First-principles data

At the r²SCAN+U level, Cu2AlCrO4 in P-3m1, #164 (remark: without LO-TO splitting) shows a top zone-centre optical mode of 786 cm-1.

At the hybrid DFT (HSE06) level, 9R-BaMnO3 in R-3m, #166 shows a high-frequency relative permittivity of 5.21, a refraction index of 2.28, a linear birefringence of 0.332, an optical reflectivity at photon energies below E_g of 0.153 and a clamped-ion polarisability of 9.05 Å³ per formula unit.

At the hybrid DFT (HSE06) level, ZnH4C4O4 in C2/c shows a high-frequency relative permittivity of 2.40, a refraction index of 1.55, a linear birefringence of 0.139, an optical reflectivity at photon energies below E_g of 0.046 and a clamped-ion polarisability of 10.2 Å³ per formula unit.

At the r²SCAN + SOC level, hole-type charge carriers in BaPt2S3 in P4_12_12, #92 (remark: The undoped crystal's own electrons and holes change the coefficient by 10 μV/K or more up to 10¹⁸ per cm³ at 900 K, and the second set's often at heavier doping and lower temperature too. Those values hang on the gap, and on giving electrons and holes the same relaxation time. r2SCAN usually makes a gap too narrow. HSE06 gives these bands a gap of 2.06 eV) shows a max. power factor/τ (T = 300 K) of 7.4 ×10¹⁰ W/(m K² s), a max. power factor/τ (T = 600 K) of 21 ×10¹⁰ W/(m K² s) and a max. power factor/τ (T = 900 K) of 31 ×10¹⁰ W/(m K² s).

At the r²SCAN + SOC level, Cu2Sb in P4/nmm (remark: The undoped crystal's own electrons and holes change the coefficient by 10 μV/K or more up to 10²¹ per cm³ at 300 K, up to 10²¹ at 600 K and up to 10²¹ at 900 K, and the second set's often at heavier doping and lower temperature too. Those values hang on the overlap, and on giving electrons and holes the same relaxation time. r2SCAN can close a real gap) shows an intrinsic Seebeck coefficient along the a axis at room temperature of 2 μV K⁻¹, an intrinsic Seebeck coefficient along the a axis at 600 K of 3 μV K⁻¹, an intrinsic Seebeck coefficient along the a axis at 900 K of 5 μV K⁻¹, a thermoelectric power of the undoped crystal parallel to the c axis at room temperature of 2 μV K⁻¹, a thermoelectric power of the undoped crystal parallel to the c axis at 600 K of 3 μV K⁻¹ and a thermoelectric power of the undoped crystal parallel to the c axis at 900 K of 5 μV K⁻¹.

At the DFT (r2SCAN) level, Hf3NbO in Pm-3m, #221 shows a scattering efficiency of the strongest Raman line of 0 ×10⁻⁹ per cm per sr and a spectrally integrated Raman efficiency (all bands) of 0 ×10⁻⁹ per cm per sr.

At the DFT (r2SCAN) level, Dy2OS2 in P2_1/c, #14 shows a strongest infrared line wavenumber of 438 cm-1, an integrated intensity of the strongest infrared absorption band of 399 km/mol, a total intensity of the IR-active modes of 3235 km/mol and a highest polar LO phonon frequency of 501 cm-1.

At the DFT (r2SCAN) level, ZnP4 in P4_12_12, #92 shows an ordinary refractive index of 3.632 and an index of refraction for c-polarized light of 3.576.

At the r²SCAN+rVV10 level, InSbS4 in P2/m, #10 (at T = 300 K) shows a frequency below which phonons contribute 50% of κ_L of 51 cm-1 and a frequency below which phonons contribute 90% of κ_L of 116 cm-1.

According to DFT (r2SCAN), tetragonal LaOCl in P4/nmm (at 300 K) has a median heat-carrier speed in the least thermally conductive direction of 1.6 km s⁻¹ and a median lifetime of heat-carrying phonons along the direction of lowest thermal conductivity of 9.8 ps.

At the r²SCAN + SOC level, hole-type charge carriers in Ca2Zn2P3 in C2/m, #12 (remark: The undoped crystal's own electrons and holes change the coefficient by 10 μV/K or more up to 10¹⁸ per cm³ at 600 K and up to 10¹⁹ at 900 K, and the second set's often at heavier doping and lower temperature too. Those values hang on the gap, and on giving electrons and holes the same relaxation time. r2SCAN usually makes a gap too narrow. HSE06 gives these bands a gap of 0.98 eV) shows a 300 K Seebeck coefficient when doped to 1e+18 carriers per cubic centimeter of 486 μV K⁻¹, a 300 K Seebeck coefficient when doped to 1e+19 carriers per cubic centimeter of 289 μV K⁻¹, a 300 K Seebeck coefficient when doped to 1e+20 carriers per cubic centimeter of 110 μV K⁻¹ and a 300 K Seebeck coefficient when doped to 1e+21 carriers per cubic centimeter of 11 μV K⁻¹.

At the DFT (r2SCAN) level, BaZnSi3O8 in P-1, #2 (at T = 300 K) shows a cubic anharmonicity of the forces at classical thermal amplitudes as a percentage of the harmonic term of 14, a percentage share of four-phonon interactions in the scattering of heat-conducting phonons of 24 and a percentage contribution of tunneling to thermal conductivity of 26.